Simulation summary

Crystal & Symmetry & Case & Method & Specific surface energy [J/m2] \\
\hline
hexagonal YMn3B2 & P6/mmm & (10-10) facet & r2SCAN & 2.10 \\
tetragonal AgInSn2As4 & I-4 & (001) facet & r²SCAN+rVV10 & 0.74 \\
tetragonal Mn2TiSi & P4/mmm & (111) facet & r2SCAN & 1.79 \\
CuZr2N3 & Immm & (015) surface & r2SCAN & 1.24 \\